DFT results

* cubic Rb$_2$Se(110) surface, 23.0 Å film: r2SCAN+D3(BJ)-ATM surface energy 0.29 J/m2